DFT results

Task: estimate the r2SCAN meta-GGA result for B2PAs (I-42d).
Answer: calculated widest gap near the Fermi level 1.363 eV and calculated gap between filled and empty levels 1.363 eV

Q: What does r2SCAN meta-GGA give for a neutral vacant P site in La₆SiP₂S₃ (C2/m) (36-atom cell)?
A: The density of states within about 0.4 eV of the Fermi level is 0.396 states/eV per atom.

Q: What does HSE06 hybrid DFT give for the ScCrAs₂(11-20) surface (R-3m) (5.6 Å film)?
A: The magnetic moment is 0.83 μB/atom.

Q: What does HSE06 hybrid DFT give for the Sc₂Mn₂CSi₂(100) surface (I4/mmm) (5.7 Å film) (remark: doubtful)?
A: The work function is 3.83 eV.